First-principles data

r2SCAN meta-GGA gives Ag at the Σ9 (111)/(-1-15)[1-10] ATGB of fcc Cu (Cu substitutional site, 1.2 Å off the boundary plane, 1 solute/1.00 nm²) (remark: this method missed its lab check) a dopant or impurity segregation energy, bulk Cu substitutional site as zero (negative if trapped) of -0.32 eV.